DFT results

When LiAg$_{2}$Ga (Fm$\bar{3}$m) is calculated with DFT-PBEsol, the unit-cell parameter a is 6.248 angstrom.

When ZrHf$_{2}$C$_{2}$N (C2) is calculated with DFT-r2SCAN, the calculated energy band gap is 0.00 eV.

When the (10-11) surface of AuAg (R-3m) (10.1 Å film) is calculated with DFT-PBEsol (remark: doubtful: it includes the strain energy of another functional's geometry), the E$_{surf}$ is 1.38 J/m².

When a Mn-for-Mo substitution in ordered W$_{0.5}$Mo$_{0.5}$Pt (Pmm2) (1-in-8 replacement) is calculated with DFT-PBEsol, the substitution energy E$_{sub}$ is 0.35 eV.

We ran HSE06@PBE on a 2D sheet of CdI2-type tin(IV) selenide (layer count 4) and found that its calculated E$_{g}$^dir is 1.595 eV. Experiment gives bulk SnSe2 (CdI2 type, P-3m1) a smallest direct gap of 1.97 eV (single crystal, 77 K, allowed direct transitions, optical absorption edge).

When the AuCuSnBi (11$\bar{2}$0) surface (P3m1) (film 4.4 angstroms in thickness) is calculated with DFT-r2SCAN, the E$_{surf}$ is 0.51 J/m².

When a 2D sheet of BiSbSeTe$_{2}$ (R3m) (layer count 2) is calculated with PBE+D3(BJ) (remark: doubtful), the ionisation energy is 4.96 eV.

When a Sr-for-K substitution in KAu$_{5}$ (P6/mmm) (1-in-6 replacement) is calculated with DFT-PBE, the unit-cell parameter a is 5.788 angstrom, the c lattice constant is 4.552 angstrom, the mean dopant–neighbour distance over the 18 closest atoms is 3.549 angstrom and the volume change per atom is -0.217 %.

When KLiTa2O6 (Pmm2) is calculated with SevenNet-l3i5 (machine-learned potential), the volume per atom is 13.0 Å³/atom.

We ran LAK on a (11$\bar{2}$0)-oriented slab of sodium bismuth sulfide (NaBiS$_{2}$) (~8 Å thick ({110} of the parent cubic lattice), outermost Bi replaced by Sb) and found that its ionisation energy is 5.02 eV.

We ran DFT-PBE on the TaNbC (11$\bar{2}$0) surface (P3m1) (film 4.7 angstroms in thickness) and found that its density of states within about 0.2 eV of the Fermi energy is 0.845 states/eV per atom.

When the chalcopyrite copper gallium selenide (110) surface (I$\bar{4}$2d) (film 7.9 angstroms in thickness) is calculated with r2SCAN+D3(BJ), the ionisation energy is 5.29 eV.

We ran DFT-PBEsol on KAgCu$_{6}$O$_{4}$ (R$\bar{3}$m) (remark: doubtful) and found that its mean K–neighbor distance (2 nearest neighbors) is 2.427 angstrom.

We ran DFT-PBE on the ordered In$_{0.5}$Ga$_{0.5}$Sb (11$\bar{2}$0) surface (P3m1) (film 4.5 angstroms in thickness) and found that its ionisation energy is 5.04 eV.

We ran DFT (LDA) on the ordered Mg$_{0.5}$Zn$_{0.5}$O (11$\bar{2}$0) surface (P3m1) (film 8.2 angstroms in thickness) and found that its ionisation energy is 6.14 eV.

We ran DFT-PBEsol on a Si-for-As substitution in SrAg$_{4}$AsSb (R3m) (1-in-4 replacement) and found that its unit-cell parameter a is 4.586 angstrom, its c lattice constant is 24.58 angstrom, its mean dopant–neighbour distance over the 4 closest atoms is 2.597 angstrom and its volume change per atom is 0.025 %.